TiSn3O8 (Immm) by DD-r2SCANH with spin-orbit coupling -> lowest direct band-to-band transition energy minus band gap in DD-r2SCANH 0.03 eV
HgCd2SeS2 (Cmc21) by a thermal average over PBEsol's bands (fitted to HSE06's) -> m*_cond (electrons, HSE06 bands) 0.131 m_0
Ca2Pd2Ga (C2/c) by DFT (r2SCAN) -> magnetization M 0.00 μB per atom
Ga2AlTe3 (C2/m) by DFT (r2SCAN) -> calculated density 4.69 g/cm3, E_compound − E_competing phases -1 meV per atom, cohesive energy 3.14 eV/atom
CsErTe2 (P63/mmc) by HSEsol (remark: 4f levels left out) -> calculated energy gap 1.86 eV
CaC2-type barium peroxide, carriers: holes by full matrix elements in PBEsol, on HSE06's bands -> mobility of holes computed using the full matrix elements 2 cm2/V·s
Co4Al3Ge (Pmmm) by DFT (r2SCAN) -> calculated density 7.04 g/cm3, E_compound − E_competing phases 27 meV per atom, cohesive energy 4.59 eV/atom, Fermi-level density of states 0.25 per eV per atom
BaLaBi (I4/mmm), gap: HSE06, wavelength: 365, period: 100, width: 30, height: 150 by PBEsol, with independent particles -> optical constant n of the film at a wavelength of 365 nm 2.35, optical constant k of the film at 365 nm 2.32